Calculated properties

Calculations on Hf2Ti2NbC2N3 (Imm2) with r2SCAN+rVV10 (remark: doubtful: it includes the strain energy of another functional's geometry) yield an enthalpy of formation of -1.6 eV per atom.
With PBE, we obtain for Sc6Al3InN10 (Pm) (remark: doubtful: it includes the strain energy of another functional's geometry) a mixing energy relative to Sc3In2N5 and Sc3Al2N5 in the R-3m structure of 29.36 meV per atom.
With SevenNet-0 (machine-learned potential), we obtain for the (110) surface of B2 FeRh (Pm-3m) (12.6 Å film) a specific surface energy of 1.4 J/m^2.
Calculations on a (010) slab of β-PtI2 (8.5-Å-thick slab) with PBEsol yield an ionization potential (IP) of 5.5 eV.